First-principles data

Calculations on monoclinic TaNbV2O10 [Pm] (+2% uniaxial strain along [010]) with DFT-PBE yield a longest distance from Ta to its first shell of neighbours of 2.213 Å and a mean transverse strain of -0.607 %.
With r2SCAN+D3(BJ), we obtain for monoclinic TaNbMo2S8 [Pm] (-2.4% uniaxial strain along [010]) a longest distance from Ta to its first shell of neighbours of 2.464 Å and a mean transverse strain of 0.428 %.
With DFT-PBE, we obtain for monoclinic LaYTa2O8 [P2] (+0.8% biaxial strain in the (001) plane) a longest distance from Ta to its first shell of neighbours of 2.233 Å and a strain normal to the (001) plane of -0.549 %.
Calculations on orthorhombic TaV3O8 [Cmmm] (-0.8% biaxial strain in the (100) plane) with DFT-PBEsol yield a longest distance from Ta to its first shell of neighbours of 1.997 Å and a strain normal to the (100) plane of 0.289 %.
Calculations on orthorhombic TaW [Cmme] (+0.5% biaxial strain in the (100) plane) with DFT-r2SCAN yield a longest distance from Ta to its first shell of neighbours of 3.331 Å and a strain normal to the (100) plane of -0.505 %.
With DFT-PBE, we obtain for orthorhombic WTa3O8 [Pmmm] (-0.8% uniaxial strain along [100]) a longest distance from Ta to its first shell of neighbours of 2.081 Å and a mean transverse strain of 0.220 %.
With DFT-PBEsol, we obtain for orthorhombic TaTiRu2Rh2Co2 [Pmmm] (-2.4% biaxial strain in the (001) plane) a longest distance from Ta to its first shell of neighbours of 2.688 Å and a strain normal to the (001) plane of 2.706 %.
With DFT-PBE, we obtain for Ta2NbAl9 [Fmmm] (+1.6% uniaxial strain along [001]) a longest distance from Ta to its first shell of neighbours of 2.894 Å and a mean transverse strain of -0.213 %.
Calculations on monoclinic Ta2Nb4AsP5 [Cm] (-2% uniaxial strain along [010]) with DFT-r2SCAN yield a longest distance from Ta to its first shell of neighbours of 2.607 Å and a mean transverse strain of 0.655 %.
Calculations on triclinic nickel tantalate (NiTa2O6) [P-1] (+2% biaxial strain in the (001) plane) with DFT-PBEsol yield a longest distance from Ta to its first shell of neighbours of 2.289 Å and a strain normal to the (001) plane of -1.460 %.
With DFT-r2SCAN, we obtain for baddeleyite-type TaNO (-3.6% uniaxial strain along [001]) a longest distance from Ta to its first shell of neighbours of 2.147 Å and a mean transverse strain of 0.854 %.
With r2SCAN+D3(BJ), we obtain for TaMo3S8 [Pmm2] (-1.6% uniaxial strain along [001]) a longest distance from Ta to its first shell of neighbours of 2.431 Å and a mean transverse strain of 0.312 %.
Calculations on orthorhombic Ta2IrCo5 [Amm2] (-2.4% biaxial strain in the (010) plane) with DFT-PBEsol yield a longest distance from Ta to its first shell of neighbours of 2.668 Å and a strain normal to the (010) plane of 2.211 %.
Calculations on TaSiCSn [Pmm2] (at 2.5 GPa) with DFT-r2SCAN yield a longest distance from Ta to its first shell of neighbours of 3.076 Å and a change in volume of -1.884 %.
Calculations on orthorhombic ordered Ta0.5Nb0.5O2 [Pmmm] with DFT-r2SCAN yield a longest distance from Ta to its first shell of neighbours of 2.078 Å.
Calculations on orthorhombic HfTa3 [Cmmm] with DFT-PBEsol yield a longest distance from Ta to its first shell of neighbours of 3.420 Å.